Simulation summary

Crystal; Space group; Case; Method; Result
BeZnTe2; Pmc21; -; PET-OMat-S+D3(BJ) (machine-learned potential); "lowest optical phonon frequency at Γ (imaginary shown as negative) 43.35 1/cm; κl,avg (300 K) 17.21 W/m·K; Tr(κL)/3 at room temperature with zero isotopic mass variance 18.34 W/m·K"
Al2ScPd3 intermetallic; P4/mmm, #123; -; PBEsol; bulk modulus B0 150 GPa
YCu2Ga2 intermetallic; I4/mmm, #139; on the lattice of YZn2Ga2; WC; mean density of states in a window of roughly ±0.2 eV centred on EF 0.477 states/eV per atom
Y3TaN4; Cmmm; -; PET-OMAD-S (machine-learned potential); bulk modulus B0 198 GPa